Formula; Space group; Theory; Result
rhombohedral GeSb6Te10; R-3m, no. 166; r2SCAN+rVV10; "gap slope with pressure -152 meV/GPa; calculated gap slope with log volume 4.62 eV; hydrostatic bulk modulus 30.3 GPa"
triclinic C2O4Pb; P-1, no. 2; r2SCAN+rVV10; "gap slope with pressure -92.6 meV/GPa; calculated gap slope with log volume 2.49 eV; calculated least direct gap slope with log volume 2.52 eV; hydrostatic bulk modulus 26.9 GPa"